Simulation summary

Task: estimate the HSE06 result for the calcium iron oxide CaFe2O6 in P-31m.
Answer: calculated band gap 2.73 eV

Q: What does r2SCANh give for the yttrium indium aluminum phosphide YIn7Al24P32 in P-43m?
A: The calculated band gap is 2.48 eV.